At the PBEsol ΔSCF on r2SCAN+rVV10 geometries level, a surface Zn atom (bonded to 3 O, and to Cl of the adsorbate; 1.6 Å below the adsorbate-free surface's top heavy atom) beside intact adsorbed TiCl4 on bare a-InGaZnO4 (adsorption density 0.86 nm⁻²) (remark: its lab check passed, but had no case like this; one small patch, and a learned potential made the glass) shows a Zn 2p3/2 binding energy shift relative to the substrate peak of 0.48 eV.